Calculated properties

Q: What does ωB97X-D3(BJ) give for gaseous NHEt (name: ethylaminyl radical)?
A: The Hirshfeld group charge of CH3 is 0.01 e, the Hirshfeld group charge of CH2 is 0.06 e, the Hirshfeld group charge of NH is -0.07 e, the Hirshfeld ρs(CH3 group) is 0.01, the Hirshfeld ρs(CH2 group) is 0.14 and the Hirshfeld ρs(NH group) is 0.85.

Task: estimate the ωB97X-D3(BJ) result for gaseous HCOOMe⁺ (doublet, cation of: methyl formate).
Answer: Hirshfeld group charge of CH3 0.36 e, lowest Hirshfeld partial charge on any O atom -0.01 e, Hirshfeld charge of the most positive oxygen atom 0.14 e, Hirshfeld group charge of CH 0.52 e, Hirshfeld ρs(CH3 group) 0.01 and min. Hirshfeld spin on one O atom 0.03

Task: estimate the ωB97X-D3(BJ) result for gaseous MeCpH (name: 1-methylcyclopentadiene).
Answer: Hirshfeld group charge of CH3 0.03 e, net Hirshfeld charge on the carbon atom carrying no hydrogen atoms -0.02 e, Hirshfeld q_min(CH) -0.03 e, highest Hirshfeld charge on any CH group -0.02 e and Hirshfeld group charge of CH2 0.05 e

Task: estimate the ωB97X-D3(BJ) result for gaseous EtCHO (name: propanal).
Answer: Hirshfeld group charge of CH3 0.03 e, Hirshfeld group charge of CH2 0.03 e, Hirshfeld group charge of CH 0.18 e and O partial atomic charge (Hirshfeld) -0.24 e